DFT results

- Sn3SSeTe [Imm2, #44]: BLYP formation energy -0.43 eV per atom
- Co2In3 [P-3m1]: GAM formation energy 0.19 eV per atom
- CH7Ga3O [P-1]: rVV10 formation energy 0.08 eV per atom
- BaCa2Cu2In2 [R-3m, #166]: optPBE-vdW formation energy -0.26 eV per atom